CsGaZrBr6 [P-31c, no. 163] was studied in HSE06, where its calculated energy gap equals 2.87 eV.

NaPrO2 [I4_1/amd, no. 141] was studied in r2SCAN, where its average Bader charge of Na equals 0.86 e, its average Bader charge of Pr equals 2.12 e and its average Bader charge of O equals -1.49 e.